Computed values

LiSb3O4Cl2(110) surface (No. 38), 3.7 Å thick layer
functional: PBEsol+D3
remark: doubtful: it includes the strain energy of another functional's geometry
E_surf: 0.67 J/m^2

perovskite CaPbO3(100) surface, 8.9 Å thick layer
functional: MACE-MPA-0 (machine-learned potential)
E_surf: 0.91 J/m^2

Zn5STe4 (Imm2), (100) surface, 8.4 Å film
functional: r2SCAN+SOC
remark: doubtful: it includes the strain energy of another functional's geometry
E_surf: 0.31 J/m^2

Zr2Al3(110) surface (No. 83), 9.4 Å thick layer
functional: hybrid DFT (HSE06)
remark: doubtful: it includes the strain energy of another functional's geometry
E_surf: 2.28 J/m^2

IrZnIn2(11-20) surface (No. 194), 11.1 Å thick layer
functional: hybrid DFT (HSE06)
remark: doubtful: it includes the strain energy of another functional's geometry
E_surf: 1.08 J/m^2

ordered W0.5Mo0.5Ge(11-20) surface (No. 187), 11.1 Å thick layer
functional: r2SCAN+SOC
remark: doubtful: it includes the strain energy of another functional's geometry
E_surf: 2.18 J/m^2

Y2Au(001) surface (No. 62), 13.3 Å thick layer
functional: DFT-PBEsol
E_surf: 1.22 J/m^2

Mg2B(11-20) surface (No. 164), 9.4 Å thick layer
functional: rVV10
remark: doubtful: it includes the strain energy of another functional's geometry
E_surf: 1.19 J/m^2

AgF3(100) surface (No. 62), 8.6 Å thick layer
functional: SOGGA
remark: doubtful: it includes the strain energy of another functional's geometry
E_surf: 0.39 J/m^2

MnCo3Ga2(010) surface (No. 65), 11.9 Å thick layer
functional: SevenNet-0 (machine-learned potential)
E_surf: 1.27 J/m^2

Rh4InSn6(001) surface (No. 121), 9.7 Å thick layer
functional: vdW-DF2
remark: doubtful: it includes the strain energy of another functional's geometry
E_surf: 0.48 J/m^2

CrPdP(10-10) surface (No. 189), 16.4 Å thick layer
functional: DFT (r2SCAN)
E_surf: 1.36 J/m^2

ordered InAs0.5Sb0.5(110) surface (No. 26), 7.7 Å thick layer
functional: HSEsol
remark: doubtful: it includes the strain energy of another functional's geometry
E_surf: 0.43 J/m^2

RhGa4(001) surface (No. 114), 6.5 Å thick layer
functional: optB88-vdW
remark: doubtful: it includes the strain energy of another functional's geometry
E_surf: 0.96 J/m^2

ZrTi2Ru3(110) surface (No. 123), 4.4 Å thick layer
functional: GAM
remark: doubtful: it includes the strain energy of another functional's geometry
E_surf: 2.51 J/m^2

NbW(010) surface (No. 38), 9.6 Å thick layer
functional: SOGGA
remark: doubtful: it includes the strain energy of another functional's geometry
E_surf: 3.72 J/m^2

RhPd4Ni4 (I4/mmm), (110) surface, 16.8 Å film
functional: MACE-MPA-0 (machine-learned potential)
E_surf: 1.60 J/m^2

Hf2MoPd(110) surface (No. 225), 6.9 Å thick layer
functional: r2SCAN+D3(BJ)+SOC
E_surf: 2.61 J/m^2

ScAgZn2(110) surface (No. 216), 11.3 Å thick layer
functional: PET-OMat-S (machine-learned potential)
E_surf: 1.06 J/m^2

RbBeF3(001) surface (No. 19), 6.3 Å thick layer
functional: HSEsol
remark: doubtful: it includes the strain energy of another functional's geometry
E_surf: 0.15 J/m^2

Rb2LiRhH6 (P-3m1), (11-20) surface, 5.9 Å film
functional: DFT (LDA)
remark: doubtful: it includes the strain energy of another functional's geometry
E_surf: 0.32 J/m^2

Y2ZnSn(001) surface (No. 11), 7.9 Å thick layer
functional: DFT (LDA)
remark: doubtful: it includes the strain energy of another functional's geometry
E_surf: 1.36 J/m^2

Ta2NbW5(100) surface (No. 139), 6.8 Å thick layer
functional: PET-MAD-S 1.6 (machine-learned potential)
E_surf: 3.15 J/m^2

UTi2O6(110) surface (No. 12), 3.4 Å thick layer
functional: SevenNet-l3i5 (machine-learned potential)
E_surf: 0.63 J/m^2